Calculated properties

Compound & Space group & Case & Method & Energy relative to the unstrained cell [meV/atom] & Mean in-plane stress, positive in tension [GPa] \\
\hline
orthorhombic ordered In$_{0.5}$Ga$_{0.5}$P & Pmn2$_1$, #31 & (001) biaxial strain, ε = -1.5% & DFT (PBE) & 3.590 & -1.658 \\
rhombohedral CsGeBr$_3$ & - & (0001) biaxial strain, ε = +1% & DFT (PBE) & 0.321 & 0.142 \\